First-principles data

formula & space group & case & functional & remark & result \\
\hline
gas-phase reaction SbH2(NHtBu) → SbH2(NH2) + Me2C=CH2 & - & - & r2SCAN-D4//PBE0-D3(BJ) & not checked against measurements & activation enthalpy at 298 K (one step) 247.9 kJ/mol \\
HgHf$_2$ & I4/mmm, no. 139 & after r2SCAN structural relaxation & r2SCAN + Boltzmann transport with a constant mean free path & this method missed its lab check; the lattice has imaginary phonons at 295 K in one or more functionals; the mean Hall coefficient's sign depends on the scattering that is assumed & ordinary weak-field Hall coefficient at 295 K (negative if electron-like) (field along a) 1.04 ×10⁻¹⁰ m³/C; ordinary weak-field Hall coefficient at 295 K (negative if electron-like) (field along c) -0.097 ×10⁻¹⁰ m³/C; ordinary weak-field Hall coefficient at 295 K (negative if electron-like) (averaged over directions) 0.662 ×10⁻¹⁰ m³/C \\
the gas-phase reaction Cr(dmp)3 → Cr(dmp)2 + dmp & - & dmp: 3-dimethylaminopropyl & a collision-limit estimate on r2SCAN-D4//PBE0-D3(BJ) & not checked against measurements & log10 of an upper bound on the high-pressure rate constant in s⁻¹ (200 °C) 4.2; log10 of an upper bound on the high-pressure rate constant in s⁻¹ (300 °C) 7.3; log10 of an upper bound on the high-pressure rate constant in s⁻¹ (400 °C) 9.5 \\
beta-Si$_3$N$_4$ & P6$_3$/m, no. 176 & Ti dopant on a Si site (Ti$_{Si}$), M$_{tot}$ = 0 μ_B at q = 0, M$_{tot}$ = 1 μ_B at q = -1 & DD-r2SCAN + one-dimensional multiphonon theory with HSE06 coupling & such values missed their lab check badly, and real capture can be far faster & direct multiphonon capture cross-section at 300 K (electron capture at charge 0) 4.3e-22 cm² \\
bare (100) face of TiN & - & reaction MoCp2H2 → MoH2(C5H5)* + C5H5* (MoCp2H2 = bis(cyclopentadienyl)dihydridomolybdenum) at a full inhibitor layer of butanethiol (bound by BuSH → C4H9S* + ½ H2; 5.6 per nm²), less one molecule per cell,, 1.78 nm² slab cell, gas phase at 10 Pa & transition-state theory on optB88-vdW//r2SCAN+rVV10 & not checked against measurements; from a constrained structure, not a true saddle; the inhibitors move aside, over an unknown barrier; the reference layer relaxed to a lower form; with estimated vibrations & log10 of the rate constant of the reaction from the adsorbed state in s⁻¹ (250 °C) -21.0 \\
clean W(110) & - & reaction [C5H4N]* + Mo(PhEt)2 → [C5H4N]Mo(PhEt)* + PhEt (Mo(PhEt)2 = bis(ethylbenzene)molybdenum) at a full inhibitor layer of pyridine (bound by pyridine → C5H4N* + ½ H2; 4.7 per nm²), less one molecule per cell,, A = 1.48 nm² per cell & optB88-vdW//r2SCAN+rVV10 & not checked against measurements; a spectator ligand has slipped on or left its metal; a structure isn't fully relaxed & reaction energy (from the separated reactants to the adsorbed products) -1.94 eV; reaction energy (from the separated reactants to the separated products) -1.16 eV \\
clean α-Al$_2$O$_3$(0001) surface & - & surface Al atom (bonded to 3 O and H; 0.2 Å above the adsorbate-free surface's top heavy atom) beside reacted SiHMe3 (split into C2H7Si (on Al and O) and CH3 (on Al)), adsorption density 0.73 nm⁻² & PBEsol ΔSCF on r2SCAN+rVV10 geometries & its lab check passed, but had no case like this; other products may be lower & core-level Al 2p3/2 binding-energy shift (relative to the substrate's own line) 0.12 eV \\
hydroxylated ($\bar{1}$11) face of monoclinic-phase ZrO$_2$ bearing 4.5 bridging OH groups per square nanometer & - & C atom (in C5HF6O2; bonded to 3 F and C; one of 2 alike) of reacted hexafluoroacetylacetone (enol) (split into C5HF6O2 (on Zr) and H (on O)), adsorption density 0.75 nm⁻² & PBEsol ΔSCF on r2SCAN+rVV10 geometries & its lab check passed, but had no case like this; other products may be lower & core-level C 1s binding energy (from the vacuum level of the adsorbate-free surface, calibrated to one measured line) 297.20 eV \\
O vacancy with added F near the amorphous Al$_2$O$_3$/amorphous InGaZn$_4$O$_7$ interface & - & a-Al$_2$O$_3$ side of interface 1, d = 0.1 Å & HSE & one site in one model; a nearby site is lower; a lower state of another sort isn't counted; a lower structure may be missing; not checked against measurements & passivation reaction energy (negative if exothermic) exchanging atoms with F2 molecules (Fermi level at mid-gap of amorphous InGaZn4O7) -3.70 eV; passivation reaction energy (negative if exothermic) from HF, releasing 1/2 H2 (Fermi level at mid-gap of amorphous InGaZn4O7) -0.80 eV \\
gas-phase reaction Sb(OMe)3 → SbH(OMe)2 + HCHO & - & - & transition-state theory on ωB97M(2)//PBE0-D3(BJ) & not checked against measurements & log10 of the high-pressure rate constant in s⁻¹ (200 °C) -9.4; log10 of the high-pressure rate constant in s⁻¹ (300 °C) -5.5; log10 of the high-pressure rate constant in s⁻¹ (400 °C) -2.7 \\
the reaction WO(OH)Cl2* → WOCl2* + OH* on Si-terminated tetragonal WSi2(112) & - & - & optB88-vdW//rev-vdW-DF2 & the same calculation in rev-vdW-DF2 missed its lab check; the surface itself rearranges & activation barrier from the adsorbed reactant 0.14 eV \\
wurtzite GaN with Sc on 41.7% of the cation sites, with the dopants filling whole columns along c & - & stress-free, Ga28Sc20N48 cell & HSE & - & lattice constant a 3.339 Å; lattice constant c 5.181 Å \\